Calculated properties

Task: estimate the r2SCAN+rVV10 shifted to the HSE06 gap result for Ga₂Te₂S (Cc, No. 9).
Answer: n at 589 nm along the indicatrix axis 30° from the crystallographic c axis 3.08, index of refraction for b-polarized light (589 nm) 3.31 and refractive index at 589 nm for light polarized at 59° to a 3.59